Calculated properties

* Sr-Mg-La compound Sr$_4$Mg$_5$La (space group P4/mmm, #123), (110) facet, 11.5 Å film: DFT (r2SCAN) E$_{vac}$ − E$_F$ 2.8 eV
* Sc-Pd compound Sc$_3$Pd$_2$ (space group P4/mbm, #127), (100) facet, 3.6 Å film: DFT (r2SCAN) E$_{vac}$ − E$_F$ 3.5 eV
* La-Pd-Zn-Al compound La$_3$Pd$_6$Zn$_2$Al (space group P$\bar{3}$m1, #164), (10$\bar{1}$0) facet, 14.7 Å film: DFT (r2SCAN) E$_{vac}$ − E$_F$ 3.9 eV
* Ag-Al compound Ag$_2$Al (space group P2$_1$/m, #11), (010) facet, 8.9 Å film: DFT-PBEsol E$_{vac}$ − E$_F$ 4.3 eV
* Ti$_2$VN$_3$ (titanium vanadium nitride) (space group P2$_1$/m, #11), (010) facet, 7.4 Å film: DFT-PBEsol E$_{vac}$ − E$_F$ 3.4 eV
* GaSb (gallium antimonide) (space group I$\bar{4}$m2, #119), (100) facet, 5.5 Å film: vdW-DF3-opt2 E$_{vac}$ − E$_F$ 4.7 eV [experimental value: GaSb (F-43m): work function = 4 eV (single crystal, (100) face, p-type)]
* La-Au-Ga compound La$_3$AuGa$_2$ (space group P4/mmm, #123), (110) facet, 10.6 Å film: DFT (r2SCAN) E$_{vac}$ − E$_F$ 2.8 eV
* SiAs, neutral As-on-Si antisite (site 2 of 3) in a sheet, 36-atom cell: DFT (r2SCAN) E$_{vac}$ − E$_F$ 4.1 eV
* Hägg carbide (Fe$_5$C$_2$), (001) facet, 12.2 Å film: DFT-PBEsol E$_{vac}$ − E$_F$ 4.6 eV
* Ir$_3$Ge (iridium germanide) (space group I4/mcm, #140), (101) facet, 8.8 Å film: optB86b-vdW E$_{vac}$ − E$_F$ 5.2 eV
* Sc-Ni-Cu compound ScNiCu (space group Cmcm, #63), (100) facet, 5.9 Å film: r2SCAN+rVV10 E$_{vac}$ − E$_F$ 4.1 eV
* Mg-Ru-Ga compound MgRuGa$_2$ (space group P2$_1$/c, #14), (010) facet, 11.1 Å film: DFT (r2SCAN) E$_{vac}$ − E$_F$ 4.6 eV
* ZrTi$_2$V$_2$N$_5$ (zirconium titanium vanadium nitride) (space group I4/mmm, #139), (110) facet, 6.4 Å film: DFT-PBEsol E$_{vac}$ − E$_F$ 3.1 eV
* Ho-Pd-Zn compound Ho$_2$PdZn (space group P4/mmm, #123), (110) facet, 5.0 Å film: DFT-PBEsol E$_{vac}$ − E$_F$ 3.1 eV
* Ti-Ni compound Ti$_3$Ni$_5$ (space group P4/mmm, #123), (110) facet, 10.8 Å film: WC E$_{vac}$ − E$_F$ 3.9 eV
* Mn$_8$Si (manganese silicide) (space group I4/mmm, #139), (110) facet, 15.6 Å film: DFT-PBEsol (remark: doubtful) E$_{vac}$ − E$_F$ 4.8 eV
* Ba$_3$LaO$_4$ (barium lanthanum oxide) (space group C2/m, #12), (010) facet, 9.4 Å film: BEEF-vdW E$_{vac}$ − E$_F$ 2.6 eV
* ReMoS$_3$Te (space group Pmn2$_1$, #31), free-standing 2D crystal, 4 layers: rVV10 (remark: doubtful) E$_{vac}$ − E$_F$ 4.6 eV
* Nb-W compound Nb$_2$W (space group I4/mmm, #139), (001) facet, 4.9 Å film: HSE03 E$_{vac}$ − E$_F$ 3.4 eV
* (001)-oriented NaCl-type ScAs surface, 8.1 Å film: SOGGA E$_{vac}$ − E$_F$ 4.2 eV
* Au$_5$Cu$_4$Ge (gold copper germanide) (space group P4/mmm, #123), (110) facet, 8.8 Å film: BEEF-vdW E$_{vac}$ − E$_F$ 5.1 eV
* Mg-Y-Au compound Mg$_2$YAu (space group Cmcm, #63), (100) facet, 10.9 Å film: hybrid DFT (HSE06) E$_{vac}$ − E$_F$ 3.5 eV
* Fe-Ir-Ni compound FeIr$_2$Ni$_8$ (space group C2/m, #12), (110) facet, 3.4 Å film: vdW-DF E$_{vac}$ − E$_F$ 4.6 eV
* Co-Ni-Al compound Co$_2$NiAl$_3$ (space group P4/mmm, #123), (110) facet, 8.0 Å film: DFT (LDA) E$_{vac}$ − E$_F$ 4.9 eV
* BaRhIrSn2 (space group P4/nmm), (100) surface, 9.2 Å film: DFT (r2SCAN) E$_{vac}$ − E$_F$ 3.6 eV
* (010)-oriented ordered Zr$_{0.5}$Ti$_{0.5}$N surface (space group C2/m, #12), 4.7 Å film: optB88-vdW E$_{vac}$ − E$_F$ 3.5 eV
* LaRu2GeN (space group Cmcm), (100) surface, 3.9 Å film: DFT-PBEsol E$_{vac}$ − E$_F$ 3.9 eV
* Pd-Cu-Ga compound Pd$_2$Cu$_3$Ga$_8$ (space group Cmmm, #65), (010) facet, 6.1 Å film: DFT-PBEsol E$_{vac}$ − E$_F$ 4.6 eV
* Sc-Au-Zn-Al compound ScAuZnAl (space group F$\bar{4}$3m, #216), (110) facet, 6.8 Å film: DFT-PBEsol E$_{vac}$ − E$_F$ 4.2 eV
* Sc$_2$InN (scandium indium nitride) (space group P6$_3$/mmc, #194), (10$\bar{1}$0) facet, 14.0 Å film: DFT (LDA) E$_{vac}$ − E$_F$ 2.8 eV
* Hf-Zn-In compound Hf$_3$Zn$_2$In, thin (101)-oriented layer, about 12 Å thick ({301} on the underlying tetragonal axes): DFT (r2SCAN) E$_{vac}$ − E$_F$ 4.1 eV
* La-Ni-In compound LaNiIn (space group P$\bar{6}$2m, #189), (10$\bar{1}$0) facet, 6.4 Å film: DFT-PBEsol E$_{vac}$ − E$_F$ 2.7 eV